Computed values

optB88-vdW//r2SCAN+rVV10 gives the reaction O-H* + Ru(EtCp)(NC4H4) → O-Ru(EtCp)* + pyrrole (Ru(EtCp)(NC4H4) = (ethylcyclopentadienyl)(pyrrolyl)ruthenium) at a full inhibitor layer of bis(dimethylamino)dimethylsilane (bound by SiMe2(NMe2)2 + H* → SiC4H12N* + C2H7N; 0.7 per nm²) on methylated amorphous SiO2 (a model of SiOCH), with 2.8 Si-CH3 and 1.4 OH per nm² (1.45 nm² cell) (remark: not checked against measurements; from a constrained structure, not a true saddle; one patch of a glass that a learned potential made; the slab may have a lower form; the true top may be higher) an apparent barrier (transition state vs. separated reactants) of 0.19 eV, a surface reaction barrier starting from the adsorbed state of 1.11 eV and a transition-state energy difference between the inhibited and uninhibited surfaces (inhibited − uninhibited, each at its best site) of 0.36 eV.
HSE06-D3(BJ)//r2SCAN+rVV10 predicts that the reaction N-H* + Ru(tmm)(CO)3 → N-Ru(CO)3(tmm·H)* (Ru(tmm)(CO)3 = tricarbonyl(trimethylenemethane)ruthenium) at a full inhibitor layer of 2,2,6,6-tetramethyl-3,5-heptanedione (enol) (bound by Hthd + NH2* → C11H19O2* + NH3; 1.7 per nm²) on a-Si3N4 slab terminated by NH2 (4.3 nm⁻²) and NH (4.3 nm⁻²) (A = 1.16 nm² per cell) (remark: not checked against measurements; from a constrained structure, not a true saddle; its edge-sharing tetrahedra may be unusually reactive; one patch of a glass that a learned potential made; the slab has a lower form) has an apparent barrier (transition state vs. separated reactants) of 4.12 eV, a surface reaction barrier starting from the adsorbed state of 4.63 eV and a transition-state energy difference between the inhibited and uninhibited surfaces (inhibited − uninhibited, each at its best site) of 3.77 eV.
rev-vdW-DF2//r2SCAN+rVV10 gives the reaction HfI4 → HfI3* + I* at a full inhibitor layer of butanal (bound by butanal → C4H7O* + ½ H2; 3.8 per nm²), less one molecule per cell, on bare Ru(0001) (1.57 nm² cell) (remark: not checked against measurements; from a constrained structure, not a true saddle; the inhibitors move aside, over an unknown barrier) an apparent barrier (transition state vs. separated reactants) of -3.55 eV and a transition-state energy difference between the inhibited and uninhibited surfaces (inhibited − uninhibited, each at its best site) of 1.39 eV.